{"compound": "TiTa₈(100)", "space_group": "I4/mmm", "system": "4.9 Å slab", "method": "DFT-HSE06", "calculated band-gap energy [eV]": 0.00}
{"compound": "CuSnSbSe₃(010)", "space_group": "P2₁/m", "system": "4.0 Å slab", "method": "DFT-r2SCAN", "EA [eV]": 4.17}
{"compound": "HfIrGe", "space_group": "Pnma", "system": "neutral missing Ir atom (V_Ir), 24-atom supercell", "method": "DFT-HSE06", "density of states N(E) averaged over approximately EF ± 0.4 eV [states/eV per atom]": 0.386}
{"compound": "DyCu2Si2", "space_group": "I4/mmm", "method": "MS-PBEl", "calculated band-gap energy [eV]": 0.00}